{"formula": "BaSrMg2In6", "sg": "C222, No. 21", "xc": "DFT (LDA)", "remark": "doubtful: it includes the strain energy of another functional's geometry", "mixing enthalpy with respect to I-4m2 SrMgIn3 and I-4m2 BaMgIn3 [meV/atom]": 2.559}